TiSiO4 (C2), (001) plane strained biaxially by +2% by PBEsol => d_max from O to its first coordination shell 1.815 Å, strain along the (001) plane normal -2.173 %
VMnO4 (P21/c), (010) plane strained biaxially by +0.8% by WC => total magnetic moment per atom 0.67 μB per atom
calcite CaCO3 (R-3c), +1.6% biaxial strain in the (0001) plane by r2SCAN => lattice parameter along the a axis 5.102 Å, c-axis lattice parameter 16.59 Å, theoretical density 2.667 g/cc, mean distance to the closest neighbouring atom 1.510 Å, shortest bond length from O to its first coordination sphere 1.293 Å, d_max from O to its first coordination shell 1.293 Å; vs measured: unstrained CaCO3 (calcite, R-3c): a = 4.99, c = 17.04 Å, density = 2.71 g/cm³ (at STP)
PbSiC2 (P3m1), (10-10) plane strained biaxially by -1.5% by PBE (remark: without LO-TO splitting) => highest phonon wavenumber at q = 0 (without LO–TO splitting) 807 1/cm
Al2GaIn4P7 (R3m), -3% strain applied along the [11-20] axis by PBE => calculated band gap 0.63 eV
CdHgSSe (P3m1) by Stillinger-Weber (force field) => lowest Γ-point phonon frequency excluding acoustic modes (imaginary reported as negative) 67.85 1/cm
SnZrBa2O6 (Fm-3m), applied [001]–[110] shear of +3.6% by PBEsol => E(ε) − E(0) 5.134 meV per atom, shear stress component 3.206 GPa
Ga2PbO4 (Ama2) by HSE06@PBE => calculated band gap 4.73 eV
Ge3Si3N8 (R-3m) by PET-MAD-S 1.6 (machine-learned potential) => incompressibility 280 GPa
CdMgGe2P4 (I-4), (001) plane strained biaxially by -1.2% by PBEsol => lattice parameter along the a axis 5.665 Å, c-axis lattice parameter 10.87 Å, theoretical density 3.864 g/cc, mean distance to the closest neighbouring atom 2.375 Å, shortest bond length from Mg to its first coordination sphere 2.507 Å, d_max from Mg to its first coordination shell 2.507 Å
Sn2RbAsBr2 (P-6m2) by PBEsol (remark: without LO-TO splitting) => highest phonon wavenumber at q = 0 (without LO–TO splitting) 158 1/cm
PtNbSi2 (Pmmm) by AM05 => density of states within about 0.2 eV of the Fermi energy 0.568 states/eV per atom, average v_F 5.013 10⁵ m/s
AuScF4 (R-3m) by PW91 (remark: doubtful) => direction-averaged hole mass m_h (harmonic mean) 4.629 mₑ
ScKSiO4 (P63) by WC (remark: doubtful: it includes the strain energy of another functional's geometry) => formation energy per atom -2.96 eV per atom
Cs3KBrICl2 (P4/mmm) by LDA (remark: doubtful) => direction-averaged hole mass m_h (harmonic mean) 0.888 mₑ
MgGeFe4O8 (F-43m), spins ferromagnetic by WC (remark: doubtful: it includes the strain energy of another functional's geometry) => formation energy per atom -1.54 eV per atom